First-principles data

Formula & Case & Theory & Remark & Result \\
\hline
the aqueous cleavage of the Si-O bond of SiF3-OB(OH)3⁻ (a cluster model of borosilicate glass) by HF & 3 further explicit waters, etchant at 1 mol/L, associative path & r2SCAN-D4/SMD//B3LYP-D4 & this method missed its lab check; the change with temperature is unreliable & log10 of the Eyring rate per bond in s⁻¹ (80 °C, 1 mol/L of etchant) 9.2 \\
amorphous form of In$_2$O$_3$ & In atom (bonded to 5 O and 1 H; to 6 O without the defect; 1.91 Å from the defect) at an O vacancy holding one H (charge +1; as H on metal; the missing O was bonded to 3 In; nearest metals In at 1.9 Å, In at 2.0 Å, In at 2.9 Å, In at 3.6 Å and In at 3.7 Å) & r2SCAN meta-GGA & such values missed their lab check, which had only other elements; a learned potential made the glass & quadrupole coupling C_Q of ¹¹⁵In 151 MHz; field-gradient asymmetry η 0.34 \\
anatase TiO$_2$ co-doped with 1 Zn and 1 W on Ti sites per 8 formula units & most stable of the configurations tested, unstressed & r2SCAN+rVV10 & this method missed its lab check; these methods wrongly put other TiO2 phases below rutile & energy relative to the rutile phase -1.1 meV per formula unit \\
an extra Li atom in amorphous AlN & charge +1, Fermi level at mid-gap, mean over cells' lowest sites & DD-PBE0 on r2SCAN geometries & not checked against measurements; a learned potential made the glass & solution energy (against a free Li atom) -2.51 eV \\
initially bare α-Al$_2$O$_3$(0001) with 0.7 × 10¹⁴ O atoms/cm² each replaced by 2 F & reaction O(surface) + 2 HF(g) → 2 F(surface) + H2O(g), 1.37 nm² supercell & RPBE//r2SCAN+rVV10 & not checked against measurements & mean reaction energy (from zero up to this coverage) -2.40 eV \\
GeH4 adsorbed on bare TiN(111), ending in Ti & coverage 1.08 per nm², reacted: split into GeH (on Ti) and 3 × H (on Ti), 3 Ge-H bonds opened & vdW-DF2 & - & shortest bond from adsorbate Ge to surface Ti 2.63 Å \\
hydrolytic cleavage of the Ge-Ge bond of Ge(GeH$_3$)$_3$-GeH$_3$ in liquid water (cluster model for Ge) & direct mechanism in pure water, no adduct, 3 extra explicit H2O & r2SCAN-D4/SMD//B3LYP-D4 & this method missed its lab check; rough, as its top isn't a saddle; ωB97M-V's barriers for Ge and SiGe are far above those from measured etch rates & Gibbs energy barrier at 25 °C (largest rise from the reactants or any minimum reached first) 183.1 kJ/mol; log10 of the Eyring rate per bond in s⁻¹ (25 °C, in pure water) -19.3 \\
non-crystalline In–Ga–Zn oxide with [In]:[Ga]:[Zn] = 4:1:1 & O atom (bonded to 3 In and 1 Zn; 2.78 Å from the defect) at interstitial H (charge -1; as a hydroxyl; nearest metals Ga at 2.5 Å, Zn at 2.7 Å, In at 2.7 Å, Zn at 3.1 Å and In at 3.2 Å) & r2SCAN meta-GGA & such values missed their lab check; a learned potential made the glass; it may ionize in a larger cell; metals trap two of the electrons, and in HSE06 such forms are almost never as stable as charge +1 & quadrupole coupling C_Q of ¹⁷O 3.88 MHz; field-gradient asymmetry η 0.43 \\